First-principles data

Compound; Theory; Remark; Result
cubic ZrB12(110) on a cubic Lu2Ti2O7(110) substrate; r2SCAN+rVV10; this method failed a lab check: work of separation; ideal work of separation 1.45 J/m²
Fm-3m Co(111) on P63/m Si3N4(0001); r2SCAN+rVV10; this method failed a lab check: work of separation; ideal work of separation 2.95 J/m²
F-43m ZnSe(110) on P-4m2 Ga2AsP(100) [zincblende (110)], fit 3; r2SCAN+rVV10; -; "work of separation W_sep 0.57 J/m²; minimum distance across the interface 2.33 Å; interfacial dipole -0.11 eV"
tetragonal Mo2B(211) on a cubic SrZrO3(100) substrate; r2SCAN+rVV10; this method failed a lab check: work of separation; ideal work of separation 2.02 J/m²